Computed values

| Compound | Space group | Method | Remark | Result | expt. |
|---|---|---|---|---|---|
| tetragonal ordered MgTe0.8Se0.2 | #139 | DFT-r2SCAN | - | K_0 51 GPa | - |
| orthorhombic BaNiGe2 | #63 | DFT-r2SCAN | - | ΔH_f -0.47 eV atom⁻¹ | - |
| orthorhombic NbRuSi | #46 | DFT-r2SCAN | - | net magnetization 0.00 Bohr magnetons per atom | - |
| (10-12) trigonal Na4Mg(SCN)6 surface | #163 | DFT-r2SCAN | perhaps lowered by a distortion | surface energy 0.29 J m-2 | - |
| orthorhombic Cs2ZrBi2 | #72 | DFT-r2SCAN | - | net magnetization 0.00 Bohr magnetons per atom | - |
| beta-Al2TiO5 | - | DFT-r2SCAN | - | crystal density 3.72 g/cm³; E_hull (compound itself excluded from the hull) 23 meV atom⁻¹; cohesive energy E_c 6.55 eV atom⁻¹ | density = 3.77 g/cm³ (theoretical density) |
| (01-15) rhombohedral TbSc2 surface | #166 | DFT-r2SCAN | - | surface energy 1.13 J m-2 | - |
| (111) L21 Rh2MnSn surface | - | DFT-r2SCAN | - | work function Φ 3.96 eV | - |